First-principles data

Ni3Au2In2 (space group R-3m) by DFT-r2SCAN → width of hyperbolic range 0.00 eV, mean interband ε2 from 800 to 2500 nm 25
Mg<sub>2</sub>TiPd<sub>3</sub> (space group Cmmm, orthorhombic) by DFT-r2SCAN → width of hyperbolic range 0.00 eV, mean interband ε2 from 800 to 2500 nm 31
Ag<sub>7</sub>Ga<sub>2</sub> (space group P-31m, trigonal) by DFT-r2SCAN → width of hyperbolic range 0.00 eV, mean interband ε2 from 800 to 2500 nm 39
LiY<sub>4</sub>Ru<sub>3</sub> (space group P4/mmm, tetragonal) by DFT-r2SCAN → width of hyperbolic range 0.00 eV, mean interband ε2 from 800 to 2500 nm 28
La4Ir2Ag (space group R-3m) by r²SCAN+rVV10 → width of hyperbolic range 0.00 eV, mean interband ε2 from 800 to 2500 nm 36
CaY<sub>4</sub>Pt<sub>5</sub> (space group P4/mmm, tetragonal) by DFT-r2SCAN → width of hyperbolic range 0.00 eV, mean interband ε2 from 800 to 2500 nm 9.2
Ti<sub>2</sub>Cr<sub>3</sub>Si (space group R-3m, rhombohedral) by DFT-r2SCAN → width of hyperbolic range 0.00 eV, mean interband ε2 from 800 to 2500 nm 42
ordered MgIn<sub>0.5</sub>Ga<sub>0.5</sub> (space group P4/mmm, tetragonal) by DFT-r2SCAN → width of hyperbolic range 0.00 eV, mean interband ε2 from 800 to 2500 nm 21
La<sub>8</sub>Ag (space group I4/mmm, tetragonal) by DFT-r2SCAN → width of hyperbolic range 0.00 eV, mean interband ε2 from 800 to 2500 nm 70
HfNb5C6 (space group C2/m) by DFT-r2SCAN → width of hyperbolic range 0.00 eV, mean interband ε2 from 800 to 2500 nm 19
Ba<sub>4</sub>Sn<sub>2</sub>F (space group I4/mmm, tetragonal) by DFT-r2SCAN → width of hyperbolic range 0.00 eV, mean interband ε2 from 800 to 2500 nm 6.6
Zr<sub>3</sub>NiRh<sub>2</sub> (space group Cmmm, orthorhombic) by DFT-r2SCAN → width of hyperbolic range 0.00 eV, mean interband ε2 from 800 to 2500 nm 30
Zr<sub>6</sub>MoTe<sub>2</sub> (space group P-62m, hexagonal) by DFT-r2SCAN → width of hyperbolic range 0.00 eV, mean interband ε2 from 800 to 2500 nm 44
Ni<sub>2</sub>IrCu (space group Cmmm, orthorhombic) by DFT-r2SCAN → width of hyperbolic range 0.00 eV, mean interband ε2 from 800 to 2500 nm 59
ZnGa5Bi (space group P4/mmm) by DFT-r2SCAN → width of hyperbolic range 0.00 eV, mean interband ε2 from 800 to 2500 nm 95
La<sub>8</sub>As<sub>3</sub>NSe<sub>4</sub> (space group R-3m, rhombohedral) by r²SCAN+rVV10 → width of hyperbolic range 0.00 eV, mean interband ε2 from 800 to 2500 nm 6.9